Within PBE, ordered AlAs₀.₂₅P₀.₂₅Sb₀.₅ (Pm, No. 6) (at 4.5 GPa) (remark: doubtful) is found to have a relative permittivity εr (electronic contribution, averaged over directions) of 10.43 and a zero-frequency electronic refractive index (directional average) of 3.229.
KTaO3 (Pm-3m) was studied in PBE, where its relative permittivity εr (electronic contribution, averaged over directions) equals 5.499, its zero-frequency electronic refractive index (directional average) equals 2.345 and its birefringence (ne − no) equals 0.000. Measurements on it find an electronic permittivity of 4.592 and a refractive index of 2.24 (cubic, single crystal, at 623 nm).
Within PBE, gallium(III) phosphide (GaP) is found to have a relative permittivity εr (electronic contribution, averaged over directions) of 10.63, a zero-frequency electronic refractive index (directional average) of 3.260 and a birefringence (ne − no) of 0.000. Experimentally, it has an electronic permittivity of 9.04 (zincblende) and a refractive index of 3.2 (sphalerite).
Within PBEsol, gallium(III) nitride (GaN) is found to have a relative permittivity εr (electronic contribution, averaged over directions) of 6.059 and a zero-frequency electronic refractive index (directional average) of 2.462. When GaN (P63mc) is measured, the electronic permittivity is 5.35 (wurtzite, high-frequency) and the refractive index is 2.6 (near the band-gap wavelength).
Within PBEsol, ordered In₀.₂Ga₀.₆Al₀.₂P (R3m, No. 160) (+2.25% biaxial strain in the (0001) plane) (remark: doubtful) is found to have a relative permittivity εr (electronic contribution, averaged over directions) of 10.56 and a zero-frequency electronic refractive index (directional average) of 3.250.
Within PBE, MgCd₂Se₃ (P3m1, No. 156) (remark: doubtful) is found to have a relative permittivity εr (electronic contribution, averaged over directions) of 6.635 and a zero-frequency electronic refractive index (directional average) of 2.576.
Within AM05, matlockite (PbFCl) is found to have a relative permittivity εr (electronic contribution, averaged over directions) of 4.661, a zero-frequency electronic refractive index (directional average) of 2.159 and a birefringence (ne − no) of -0.134. Experiment gives PbFCl (P4/nmm) a refractive index of 2.15 (single crystal, at 420 nm).
Within PBEsol, anatase titania is found to have a relative permittivity εr (electronic contribution, averaged over directions) of 6.727, a zero-frequency electronic refractive index (directional average) of 2.594 and a birefringence (ne − no) of -0.107. In the lab, TiO2 (I41/amd) shows an electronic permittivity of 6.25 (anatase, single crystal, from square of refractive index), a refractive index of 2.5612 (anatase, at 589.3 nm) and a size of the birefringence of 0.073 (anatase, at 589 nm).
aluminum nitride (AlN) was studied in LDA, where its relative permittivity εr (electronic contribution, averaged over directions) equals 4.548, its zero-frequency electronic refractive index (directional average) equals 2.132 and its birefringence (ne − no) equals 0.051. When it is measured, the electronic permittivity is 4.6 and the refractive index is 2.15 (wurtzite, 300 K, infrared).
Within r2SCAN+D3(BJ)-ATM, Sr2ZrTiO6 (I4/m) is found to have a relative permittivity εr (electronic contribution, averaged over directions) of 4.841, a zero-frequency electronic refractive index (directional average) of 2.200 and a birefringence (ne − no) of 0.015.
dicopper oxide (Cu₂O) (R3̄m, No. 166) was studied in PBEsol (remark: doubtful), where its relative permittivity εr (electronic contribution, averaged over directions) equals 4.782. Experiment gives Cu2O (Pn-3m) an electronic permittivity of 6.25.
rutile magnesium fluoride (-1% biaxial strain in the (001) plane) was studied in PBEsol, where its relative permittivity εr (electronic contribution, averaged over directions) equals 2.035, its zero-frequency electronic refractive index (directional average) equals 1.427 and its birefringence (ne − no) equals 0.015. Experimentally, unstrained MgF2 (P42/mnm) has a refractive index of 1.39 (at 633 nm) and a size of the birefringence of 0.012 (single crystal, green light, optically positive). Experimentally, unstrained MgF2 (rutile, P42/mnm) has an electronic permittivity of 1.9.